Ta on CdS(10-10) | DFT (r2SCAN) | specific interface energy γ_i: -0.25 J m-2
LaIr2 on β-Ga2O3(100) | DFT (r2SCAN) | specific interface energy γ_i: -1.41 J m-2